DFT results

Compound  Space group  Case  Method  Remark  Result
3C-SiC  F-43m  Ni on Si's site, net spin 0 μB at charge +2 and 1 μB at charge +1  HISS  such values missed their lab check  E$_{rel}$ (q = +2, from the q = +1 geometry) 0.29 eV; mean number of phonons emitted (Huang–Rhys factor) on relaxing in charge state +2 from the charge +1 geometry 4.7; effective phonon energy ħΩ in charge state +2, along the +2/+1 configuration coordinate 52 meV; E$_{rel}$ (q = +1, from the q = +2 geometry) 0.31 eV; mean number of phonons emitted (Huang–Rhys factor) on relaxing in charge state +1 from the charge +2 geometry 4.9; effective phonon energy ħΩ in charge state +1, along the +2/+1 configuration coordinate 55 meV
monoclinic HfO$_2$  P2$_1$/c, monoclinic  defect pair of substitutional fluorine on the oxygen site and an interstitial hydrogen atom, O site with Hf coordination number 3 and average bond distance 2.08 Å, supercell moment 0 μB for charge +2, 1 μB for charge +1  DD-r2SCAN  one charge is never the lowest (negative U); the pair isn't bound at some charges; from an extrapolated curve; such values missed their lab check  E$_{rel}$ (q = +1, from the q = +2 geometry) 1.03 eV; mean number of phonons emitted (Huang–Rhys factor) on relaxing in charge state +1 from the charge +2 geometry 28